Computed values

## LiCuS(112̄0) surface in P6₃/mmc, #194, 7.8 Å slab
DFT (PBE) results
electron affinity: 3.17 eV

## Hf₄NbC₃N₂(010) surface in Imm2, #44, 9.0 Å slab
r2SCAN meta-GGA results
work function: 2.91 eV

## TiTaMo₄ in Amm2, #38, neutral Mo vacancy defect (next to 4 Mo, 2 Ta and 2 Ti), supercell size: 36 atoms
DFT (PBE) results
mean outward shift of the defect site's first shell of neighbours: -0.048 Å
largest shift of a host atom: 0.080 Å

## PtPdS4 in P2/m, sheet, 1 layer
PBE+D3(BJ) results
ionization energy: 6.30 eV

## In₂Al₂P₃As in Amm2, #38, neutral In-on-Al antisite (next to 4 P), 32-atom supercell, elemental reference states
DFT-LDA results
remark: doubtful: it includes the strain energy of another functional's geometry
formation energy: 0.50 eV

## ThTiB₄ in Cmmm, #65, La atom occupying a Th lattice site, substitution level 1/4
r2SCAN meta-GGA results
substitution energy: 0.91 eV

## Nb3N5 in Cmcm, (001) surface, 10.3 Å film
DFT (PBE) results
surface energy: 1.33 J/m2

## HfSiC₂(112̄0) surface in R3m, #160, 5.0 Å slab
r2SCAN meta-GGA results
surface energy: 1.94 J/m2